First-principles data

formula & system & functional & remark & result \\
\hline
pristine monoclinic ZrO2(001) & etch step HF(g) → F (on 1 Zr) + H (on 1 O), with the surface's Zr-O formed, and Zr-O parted (HF splitting its H-F bond, starting over Zr and O), 1.07 nm² cell & r2SCAN+rVV10 & the surface is metastable, as it has a lower form; charges from the smooth valence density & total Bader charge Q of the gas-derived atoms in the adsorbed-product structure -0.07 e \\
α-quartz SiO2(10-10) at 7.6 vicinal silanol groups/nm² & etch step (*O)2SiF2 + Cl2(g) → (*O)SiClF2 + *OCl (Cl2 breaking the Si-O back bond; once the site has reacted with 1 HF), 1.31 nm² cell & r2SCAN+rVV10 & charges from the smooth valence density & combined Bader charge at the saddle point of the atoms originally in the gas phase -0.43 e; total Bader charge Q of the gas-derived atoms in the adsorbed-product structure -0.51 e \\
hydroxylated α-Al2O3(1-102) with 4.1 μ1-OH and 4.1 μ-OH per nm² & etch step HBr(g) → Br (on 1 Al) + H (on 1 O) (HBr splitting its H-Br bond, starting over Al and O), 1.22 nm² cell & r2SCAN+rVV10 & charges from the smooth valence density & total Bader charge Q of the gas-derived atoms in the adsorbed-product structure -0.11 e \\